1. gas-phase dissociation ScEt2(OH)⁻ (rearranged) → ScEt(OH) + C2H5⁻: ωB97M-V//ωB97X-D3(BJ) (remark: not checked against measurements) ΔE of dissociation at 0 K 3.32 eV
2. gas-phase dissociation Ga(OH)(Me-amd)2⁺ → Ga(OH)(Me-amd) + Me-amd⁺ (rearranged), Me-amd: N,N'-dimethylacetamidinato: ωB97M-V//ωB97X-D3(BJ) (remark: not checked against measurements) ΔE of dissociation at 0 K 4.88 eV